(101)-oriented alpha-cristobalite SiO2 with 4.9 Q3 Si-OH surface sites per nm², band of the rock of CH2 bonded to C and N (mixed with the torsion of OH bonded to Si; C-C stretch of CH2 bonded to two C; the 2nd highest in wavenumber of 4 such; one mode per cell) at the reacting site after the step O-H* + SiMe3(NC4H8) → O-SiMe2(NC4H8)* + CH4, cell area 1.6 nm²; PBEsol (remark: not checked against measurements; the product may have lower forms); infrared intensity I⊥ (per cell, field perpendicular to the surface plane) 2.2 km/mol